First-principles data

crystal & system & functional & vibration angle of the defect's Mg atom with respect to the c-axis [degrees] \\
\hline
GaN & magnesium replacing gallium adjacent to indium replacing gallium (Mg$_\text{Ga}$–In$_\text{Ga}$), charge -1, Cs symmetry, local vibrational mode: the 3rd highest of 3, in a phonon gap & r²SCAN & 2 \\